DFT results

Sn7Pt2Ca3 (space group Cmmm, #65) by r²SCAN → nearest-neighbour bond length d(Pt–Sn) 2.58 angstrom, nearest-neighbour bond length d(Ca–Sn) 3.28 angstrom